Simulation summary

With DD-RSH-CAM, we obtain for a Ba dopant on a Ga site in ordered Ga$_{0.875}$Al$_{0.125}$As in #216 (ordered alloy, 24g, As×4 at 2.46 Å on average) (remark: this method missed its lab check) a highest stable charge q of 1 e and a minimum stable charge state of -1 e.
Calculations on an O atom (bonded to 2 Ga and 1 Zn; 3.06 Å from the defect) at an O vacancy (charge +2; the missing O was bonded to 1 Ga and 2 Zn; nearest metals Zn at 1.8 Å, Ga at 2.4 Å, Zn at 2.5 Å, Zn at 2.7 Å and Ga at 2.8 Å) in In-Ga-Zn oxide (amorphous, 1:3:6 metal atomic ratio) with LAK on r²SCAN geometries (remark: such values missed their lab check; a learned potential made the glass; includes a lasting rearrangement of the glass) yield a ¹⁷O quadrupolar coupling constant C_Q of 4.22 MHz.
With HSE, we obtain for a regular Si-Si bond with added OH near the interface of nitrided SiO2 on Si(001) (depth in Si = 1.2 Å, relative to interface 1) (remark: one site in one model; shallow levels aren't counted; a lower structure may be missing) a stable charge state at the Si VBM of 1 e and a stable charge state at the Si CBM of -1 e.
Calculations on polar orthorhombic (Pca21) Hf0.5Zr0.5O2 with Si on 3.12% of the cation sites and Ce on 3.12% of the cation sites (stress-free, one quasi-random Hf15Zr15SiCeO64 cell, uniform polarization reversal with the polar and spacer layers swapping roles) with GGA-PBEsol (remark: not checked against measurements) yield an E$_{reversed}$ − E$_{initial}$ (dopants fixed in place) of 4.2 meV per formula unit and a c-axis spontaneous polarization, half the polarization change on switching of 49.5 μC/cm2.
Calculations on the recoil ejection of HfCl from the surface of a-HfO$_2$ carrying 6.7 OH nm⁻², 0.8 nm⁻² of which were then replaced by Cl (HfCl with 6 Hf-O bonds to the surface given a translational kick straight out along the normal, its Hf starting 2.19 Å under the highest atom, in a 1.19 nm² cell at 0 K) with PBEsol on r²SCAN geometries (remark: not checked against measurements; a learned potential made the glass) yield an E$_{removal}$ (neutral HfCl to infinite separation, unrelaxed) of 20.64 eV.
Calculations on an In atom (bonded to 5 O; to 6 O without the defect; 3.77 Å from the defect) at an O vacancy holding one H (charge +1; as H on metal; the missing O was bonded to 4 In; nearest metals In at 1.9 Å, In at 2.3 Å, In at 2.6 Å, In at 2.8 Å and In at 3.3 Å) in amorphous ternary oxide containing indium and gallium in a mole ratio of 3 to 1 with LAK on r²SCAN geometries (remark: such values missed their lab check, which had only other elements; a learned potential made the glass) yield a ¹¹⁵In C_Q of -181 MHz.
Calculations on SiH$_2$I$_2$* → SiHI$_2$* + H* on Si-terminated TaSi$_2$(10$\bar{1}$2) with 11.8 Si/nm² preadsorbed (1.53 nm² of surface per periodic cell) with rev-vdW-DF2 yield a d$_{TS}$(Si-H), breaking bond of 1.64 Å, a rigid-slab imaginary frequency at the first-order saddle point, given as a positive number of 84 cm-1, a net Bader charge on the adsorbate in the activated complex of -0.25 e and a zero-point energy correction to the forward activation energy of -0.09 eV.
Calculations on a single Bi atom adsorbed at a close-packed step of Ta(110) with r²SCAN+rVV10 (remark: this method missed its lab check on barriers; the slab's magnetism may be an artefact) yield a hopping activation energy along the base of the step of 0.532 eV.
With binary-encounter-Bethe (BEB) theory on G0W0 levels//ωB97X-D3(BJ), we obtain for gaseous MnCp(CO)2(NCMe) (name: (acetonitrile)dicarbonyl(cyclopentadienyl)manganese) (remark: not checked against measurements) an electron-impact ionization rate constant (Maxwellian EEDF, T$_e$ = 2 eV) of 1.7e-15 m³/s, an electron-impact ionization rate constant (Maxwellian EEDF, T$_e$ = 3 eV) of 9e-15 m³/s, an electron-impact ionization rate constant (Maxwellian EEDF, T$_e$ = 5 eV) of 4.5e-14 m³/s and an electron-impact ionization rate constant (Maxwellian EEDF, T$_e$ = 10 eV) of 2.1e-13 m³/s.
With PBEsol on r²SCAN geometries, we obtain for an extra Bi atom in amorphous W36Si14N50 (relaxed from the largest voids, mean over sites) (remark: the same calculation in r2SCAN missed its lab check; a learned potential made the glass; a lower path may be missing; the glass settled further at some sites; single hops understate the barrier to diffusion) an E$_m$ of the easiest single hop of 2.23 eV.
With HSE, we obtain for Y on Hf's site next to Y on Zr's site in HfZrO4 in Pc (polar orthorhombic phase, Hf and Zr in alternate (001) planes, charge -1, spin 1/2, about C1 symmetry, nucleus: Zr with 7 O at 1.98 to 2.26 Å, 3.09 Å from the atom with the most spin) (remark: this charge is never the stable one; the isotropic part is numerically unsure by about 3 MHz; the isotropic part lacks core polarization) an A(⁹¹Zr) principal value (smallest in magnitude) of 2.28 MHz, an intermediate-magnitude principal value of the ⁹¹Zr hyperfine tensor of 2.91 MHz and an A(⁹¹Zr) principal value (largest in magnitude) of 3.10 MHz.
With r²SCAN+rVV10//rev-vdW-DF2, we obtain for the reaction ScCp2Cl* → ScCpCl* + (Cp)* on Al/Sc-terminated Al3Sc(111) precovered with 3.4 CH3CH(CH2)CH3 per nm² (2.03 nm² cell) (remark: the same calculation in rev-vdW-DF2 missed its lab check on clean surfaces' barriers; DFT didn't follow the whole path; it binds differently on the clean surface; the clean surface's value is doubtful) a change in apparent activation energy relative to the clean surface, both measured from the gas phase of 3.16 eV.
Calculations on Co(CH$_2$CHCH)(CO)$_3$ on the Co/Si-terminated (110) surface of CoSi$_2$ with rev-vdW-DF2 (remark: this method missed its lab check) yield a formation energy ΔE$_f$ with respect to solid cobalt and gaseous CH$_4$, H$_2$O and H$_2$ of 7.25 eV.
Calculations on the isolated Bi adatom on Zn(0001) at an A step (square microfacet) with transition-state theory on PBEsol with r²SCAN+rVV10's prefactor (remark: the same calculation in r2SCAN+rVV10 missed its lab check on barriers) yield a rate constant k(25 °C) per path for terrace hops of 3.2e+10 s⁻¹.
Calculations on the gas-phase silylation Ti(N(CH3)2)2Cl2 + Si2H6 → Ti(N(CH3)2)(SiH3)Cl2 + SiH3N(CH3)2 with PBE0-D3(BJ)//ωB97X-D3(BJ) (remark: not checked against measurements) yield a Δ$_r$H(298 K) of 70.8 kJ/mol.
Calculations on a Ta atom (bonded to 6 N at 1.85 to 2.66 Å; bonded to the added N; 0.3 Å outside the electrode's outer plane) at N on O's site (2.1 Å into the amorphous HfO2 from the electrode's outer plane) in a stack of TaN(001)/a-HfO$_2$/TaN(001) stack with 4.8 extra O atoms per nm² with LAK ΔSCF on r²SCAN geometries (remark: atoms' shifts narrowly missed their lab check; one small model of the interface; the stack has a lower, rebuilt form; includes a wider rearrangement of the stack) yield a shift in Ta 4f core-electron binding energy (CEBE) on going from TaF$_5$ gas (vacuum-level zero) to the solid (Fermi-level zero) of -11.34 eV and a ΔE$_B$(Ta 4f) relative to the electrode-interior average without the defect of 0.44 eV.